With r2SCAN, we obtain for SrHfAs$_{2}$O$_{8}$ in P$\bar{3}$m1, No. 164 a ΔH$_{f}$ of -2.36 eV per atom.

Calculations on Zn4S3Te in R3m with r2SCAN+SOC yield a ΔH$_{f}$ of -0.82 eV per atom.

Calculations on Ni$_{3}$CuAl$_{4}$ in P4/mmm, No. 123 with LDA (remark: doubtful: it includes the strain energy of another functional's geometry) yield a ΔH$_{f}$ of -0.58 eV per atom.

Calculations on La$_{4}$Sc in I4/m, No. 87 with PET-MAD-S 1.6 (machine-learned potential) (remark: doubtful: it relaxed to a cell whose proportions differ from the given one's by over 8%) yield a ΔH$_{f}$ of 0.04 eV per atom.

With HSE06, we obtain for CsTaO$_{3}$ in R$\bar{3}$, No. 148 a ΔH$_{f}$ of -2.66 eV per atom.

Calculations on WGeSi in I4mm with LDA yield a ΔH$_{f}$ of -0.21 eV per atom.

With vdW-DF2, we obtain for ordered Sc$_{2}$Se$_{2.5}$S$_{0.5}$ in Pm, No. 6 a ΔH$_{f}$ of -1.79 eV per atom.

With r2SCAN, we obtain for Nb4AsP3 in Pmm2 a ΔH$_{f}$ of -1.03 eV per atom.

With PBEsol, we obtain for CaAgZnAl$_{2}$ in Imm2, No. 44 a ΔH$_{f}$ of -0.24 eV per atom.

With r2SCAN, we obtain for Cd$_{2}$Si$_{2}$PSbAs$_{2}$ in C2, No. 5 a ΔH$_{f}$ of -0.15 eV per atom.

With OFR2, we obtain for Nb2GaSb3 in P-4m2 a ΔH$_{f}$ of -0.31 eV per atom.

With HSE06, we obtain for TaRu$_{2}$Pt in I$\bar{4}$m2, No. 119 a ΔH$_{f}$ of -0.51 eV per atom.

With r2SCAN, we obtain for W$_{5}$AlN$_{6}$ in P3m1, No. 156 a ΔH$_{f}$ of -0.34 eV per atom.

Calculations on RbScCdF6 in P312 with HSE06 yield a ΔH$_{f}$ of -3.29 eV per atom.

Calculations on BeCd$_{3}$TeS$_{3}$ in R3m, No. 160 with PET-MAD-S 1.6 (machine-learned potential) yield a ΔH$_{f}$ of -0.77 eV per atom.

Calculations on TaTi2Al4 in I4/mmm with HSE06 (remark: doubtful: it includes the strain energy of another functional's geometry) yield a ΔH$_{f}$ of -0.32 eV per atom.

With r2SCAN+D3(BJ), we obtain for HgCd3S3Se in R3m a ΔH$_{f}$ of -0.67 eV per atom.

With PET-OMAD-S (machine-learned potential), we obtain for Na$_{2}$InAlSe$_{3}$S in P1, No. 1 a ΔH$_{f}$ of -0.92 eV per atom.

With LAK, we obtain for CdPbPAs in I2$_{1}$2$_{1}$2$_{1}$, No. 24 (remark: doubtful: it includes the strain energy of another functional's geometry) a ΔH$_{f}$ of -0.03 eV per atom.

With SevenNet-l3i5 (machine-learned potential), we obtain for Tl$_{2}$NiBr$_{5}$ in I4mm, No. 107 (remark: doubtful: it relaxed to a cell whose proportions differ from the given one's by over 8%) a ΔH$_{f}$ of -0.63 eV per atom.

With PBEsol, we obtain for RuNi$_{2}$Si$_{3}$ in P4/mmm, No. 123 a ΔH$_{f}$ of -0.49 eV per atom.

With vdW-DF-cx, we obtain for V$_{2}$Mo in I4/mmm, No. 139 (remark: doubtful: it includes the strain energy of another functional's geometry) a ΔH$_{f}$ of -0.09 eV per atom.

With PBEsol, we obtain for V2Ag3 in I4/mmm a ΔH$_{f}$ of 0.35 eV per atom.

Calculations on BaSrPtI in P2$_{1}$/m, No. 11 with PET-MAD-S 1.6 (machine-learned potential) yield a ΔH$_{f}$ of -1.38 eV per atom.